{"formula": "monoclinic V2Mo2S4Te3Se", "sg": "No. 6", "xc": "r2SCAN+D3(BJ)", "remark": "doubtful: it includes the strain energy of another functional's geometry", "mixing energy relative to VMoS2Te2 and VMoS2Se2 in the R3m structure [meV per atom]": 3.970}